Calculated properties

Crystal & Symmetry & Functional & Volume [Å³ per atom] \\
\hline
Re4As5S4 & F-43m & r2SCAN & 18.9 \\
Ti3Pd5 intermetallic & P4/mmm & r2SCAN & 15.3 \\
copper zinc oxide Cu6ZnO8 & Fm-3m & r2SCAN & 12.2 \\
CrGa15Si8Te8 & C2 & r2SCAN+rVV10 & 25.5 \\
terbium tin oxide Tb2Sn2O7 & Fd-3m & r2SCAN & 12.8 \\
manganese gallium silicide Mn5Ga2Si & C2/m & r2SCAN & 12.9 \\
CaTlBi2 intermetallic & P4/mmm & r2SCAN & 30.4 \\
Zn3Al2Se6 & R3 & r2SCAN+rVV10 & 23.5 \\